Calculated properties

Formula, System, Functional, Remark, Transition level above valence band (0/-1) [eV]
2H-tungsten diselenide, Ta_W, HSE06, "spin-orbit coupling matters here, and is left out; may be too deep; less sure for a partly filled d or f shell; this method missed its lab check", 0.15